[HSE06 ΔSCF on r2SCAN+rVV10 geometries] pristine GaN(10-10), N atom (bonded to 2 C and Sn; one of 2 alike) of intact adsorbed Sn(NMe2)4, adsorbed at an areal density of 1.01/nm² (remark: its lab check passed, but had no case like this): N 1s core-level binding energy (CLBE, from the surface's pre-adsorption vacuum level, aligned to one measured peak) = 403.04 eV, binding energy offset of the nitrogen 1s photoemission peak from the substrate's own peak = 1.26 eV
[PBEsol ΔSCF on r2SCAN+rVV10 geometries] hydroxylated anatase TiO2 (001) facet with 4.7 singly coordinated OH groups per nm², N atom (in C6H18N3Zr; bonded to 2 C and Zr, and to Ti of the surface; one of 2 alike) of the adsorbed product of the step O-H* + Zr(NMe2)4 → O-Zr(NMe2)3* + HNMe2, adsorbed at an areal density of 0.78/nm² (remark: its lab check passed, but had no case like this; the real surface's full reconstruction is left out; the product may have lower forms): N 1s core-level binding energy (CLBE, from the surface's pre-adsorption vacuum level, aligned to one measured peak) = 403.55 eV
[HSE06 ΔSCF] amorphous HfO2/amorphous InGaZn4O7 heterostructure, added N atom (bonded to 1 Ga at 1.87 Å, 2 Zn at 1.97 to 2.04 Å and 1 Hf at 2.08 Å; 0.9 Å into the amorphous InGaZn4O7 from the interface) at an O vacancy with added N (charge -1; 0.9 Å into the amorphous InGaZn4O7 from the interface) in a stack (remark: atoms' shifts narrowly missed their lab check; one small model of the interface): N 1s core-level binding energy referenced to the a-InGaZn4O7 VBM (calibrated against one experimental line) = 393.54 eV
[r2SCAN ΔSCF on r2SCAN+rVV10 geometries] hydroxylated α-Al2O3(0001), with 15.3 bridging OH per nm², N atom (bonded to 2 C and Ga; accepting an H bond from O; one of 3 alike) of intact adsorbed Ga(NMe2)3, coverage 0.73 per nm² (remark: its lab check passed, but had no case like this): N 1s core-level binding energy (CLBE, from the surface's pre-adsorption vacuum level, aligned to one measured peak) = 402.29 eV
[r2SCAN ΔSCF on r2SCAN+rVV10 geometries] Si(100)-(2×1), with one OH and one H on each dimer, and every OH on the same side of the row, N atom (in a molecule with no bond to the surface; bonded to 2 C and Hf; one of 3 alike) of intact adsorbed HfCp(NMe2)3, coverage 0.85 per nm² (remark: its lab check passed, but had no case like this; the surface is metastable, as it has a lower form): N 1s core-level binding energy (CLBE, from the surface's pre-adsorption vacuum level, aligned to one measured peak) = 402.94 eV
[HSE06 ΔSCF on r2SCAN+rVV10 geometries] pristine AlN(10-10), N atom (in C4H12N2Sn; bonded to 2 C and Sn, and to Al of the surface) of reacted Sn(NMe2)4 (split into C4H12N2Sn (on Al and N), C2H6N (on Al and N) and C2H6N (on Al)), adsorbed at an areal density of 0.59/nm² (remark: its lab check passed, but had no case like this; other products may be lower): N 1s core-level binding energy (CLBE, from the surface's pre-adsorption vacuum level, aligned to one measured peak) = 402.81 eV, binding energy offset of the nitrogen 1s photoemission peak from the substrate's own peak = 1.69 eV
[HSE06 ΔSCF on r2SCAN+rVV10 geometries] hydroxylated monoclinic HfO2(-111) slab carrying 2.3 terminal OH groups, 2.3 bridging OH groups and 2.3 H2O molecules per square nanometer of surface, N atom (bonded to 2 H and C, and to Hf of the surface; donating an H bond to O) of intact adsorbed aniline, adsorbed at an areal density of 0.76/nm² (remark: its lab check passed, but had no case like this): N 1s core-level binding energy (CLBE, from the surface's pre-adsorption vacuum level, aligned to one measured peak) = 405.07 eV
[LAK ΔSCF on r2SCAN geometries] orthorhombic-phase Hf0.5Zr0.5O2 with TiN(111) top and bottom electrodes and 5.6 O atoms added per nm², added N atom (bonded to 3 Ti at 2.07 to 2.26 Å and 2 Hf at 2.09 to 2.26 Å; 1.5 Å outside the electrode's outer plane that the polarization points towards) at interstitial N (1.5 Å outside the electrode's outer plane that the polarization points towards) in a stack (remark: atoms' shifts narrowly missed their lab check; one small model of the interface; the oxide has a head-to-head domain wall; includes a wider rearrangement of the stack): N 1s XPS peak position in binding energy (EF = 0, calibrated to one measured peak) = 397.18 eV, N 1s XPS peak shift on the binding-energy scale, measured from the mean position inside the defect-free electrode = 0.28 eV